Computed values

Crystal; Space group; System; Functional; Remark; E_vac − E_F [eV]
CsCl-type CaHg(1 1 0); Pm3̄m; thickness t = 13.1 Å; r²SCAN; -; 3.20
ScTiSnN(112̄0); P6₃mc; thickness t = 7.9 Å; r²SCAN; -; 3.40
Ca₂MgPd₂(1 0 0); Immm; thickness t = 8.6 Å; mBEEF; -; 3.25
ZrNbAlC; P-6m2; (11-20) surface, 6.3 Å film; PBEsol; -; 3.23
MgLaSi2; I41/amd; (110) surface, 6.0 Å film; PBEsol; -; 3.57
NaOsOCl₄; C2/m; 2D sheet, 2 layers thick; optB88-vdW; -; 7.05
La2Sb; Pnma; (001) surface, 21.0 Å film; PBEsol; -; 2.86
YScPd₄Sn₂(112̄0); R3̄m; thickness t = 9.3 Å; HSE06; -; 3.69
RuRh2Pt; I4/mmm; (100) surface, 3.8 Å film; optB86b-vdW; -; 5.52
Hf₃IrAu₂Al₃(101̄0); P6̄2m; thickness t = 11.6 Å; SG4; -; 3.61
V₅Mo(1 0 0); C2/m; thickness t = 11.0 Å; optB88-vdW; -; 3.96
MgPSe3; -; Si substituting for P in a sheet, 25% Si; SCAN+rVV10; doubtful; 6.53
Y6ZnSe5; C2/m; (010) surface, 18.2 Å film; LDA; -; 3.12
YScSb; P4/nmm; (100) surface, 10.7 Å film; HSE03; -; 3.54
KRh₂P₂(1 0 0); I4/mmm; thickness t = 7.8 Å; r2SCAN+D3(BJ)-ATM; -; 4.34
LaPdGe₂(0 0 1); Cmcm; thickness t = 4.4 Å; r2SCAN+D3(BJ); -; 3.97
TiTa₈(1 0 0); I4/mmm; thickness t = 9.8 Å; HSEsol; -; 3.80
hexagonal ZrO; P-62m; (10-11) surface, 7.8 Å film; r²SCAN; -; 3.16
Au₄Ag₄Sn(1 1 0); I4/mmm; thickness t = 18.9 Å; r2SCAN+SOC; -; 4.51
Ga₇Al₃(1 1 0); C2/m; thickness t = 15.3 Å; HSE06; -; 4.27
ScPdAu₄; -; (010) surface slab, around 9 Å in thickness, indices relative to the ordered structure's axes, outermost Au exchanged for Zn; PBEsol; -; 4.36
Ti₂Rh(1 1 0); I4/mmm; thickness t = 8.6 Å; HISS; -; 4.38
Fe₂NiTe₂; -; 2D sheet; r²SCAN; doubtful; 4.31
CaMg₅Ga₂(0 1 0); Immm; thickness t = 12.6 Å; HSE06; -; 3.25